Computed values

Cs2CaCl4 (I4/mmm) was studied in DFT-r2SCAN, where its elongation of the equilibrium shape equals 1, its flatness of the equilibrium shape equals 1.84, its share of the equilibrium shape on its main form of face equals 50 %, its mean surface energy of the equilibrium shape equals 0.16 J/m², its formation energy of a 5 nm particle equals -2.469 eV per atom and its sphericity of the equilibrium shape equals 0.80.
Within DFT-HSE06, Sc$_{7}$YLa$_{8}$O$_{24}$ (P$\bar{1}$, no. 2) is found to have a computed band gap of 5.89 eV.
RbC2O2 (C2/m) was studied in DFT-HSE06, where its computed least direct gap equals 4.31 eV and its computed band gap with spin-orbit coupling equals 4.20 eV.
BaGeO$_{3}$ (P2$_{1}$/c, no. 14) was studied in DFT-r2SCAN, where its density equals 5.16 g/cm³, its energy above competing phases equals 18 meV/atom and its cohesive energy equals 5.37 eV/atom. In the lab, BaGeO3 (hexagonal) shows a density of 4.73 g/cm³.
The (100) surface of InAl2N3 (Cmc21) was studied in band alignment in G0W0 (on r2SCAN's bands), where its ionisation energy by G0W0 at the most stable face equals 6.98 eV and its electron affinity by G0W0 equals 3.04 eV.
Within DFT-r2SCAN, the (310) surface of Sc8Te (I4/mmm) is found to have a surface energy of 1.08 J/m2.
MoInO$_{4}$ (P2/c, no. 13) was studied in r2SCAN+rVV10, where its formation energy equals -2.01 eV/atom.
A neutral Y vacancy (VY) in Ir$_{5}$HfY$_{4}$ (P4/mmm, no. 123) was studied in DFT-r2SCAN, where its change of the net moment by a vacancy equals 0.00 μB.